Calculated properties

Compound & System & Method & Remark & Result \\
\hline
monoclinic (P21/c) Hf0.5Zr0.5O2 with Ca on 3.12% of the cation sites and compensating vacancies on 1.56% of the O sites & clamped to the polar phase's (001) plane at +3% biaxial strain, in its own lowest orientation, one quasi-random Zr16Hf15CaO63 cell & DFT (PBEsol) & not checked against measurements & theoretical energy gap (counting any defect levels) 3.8 eV \\
perovskite LaScO3 & (111) film at 0% biaxial strain, space group Pnma & DFT (PBEsol) & not checked against measurements; functionals give different space groups & theoretical energy gap 3.9 eV \\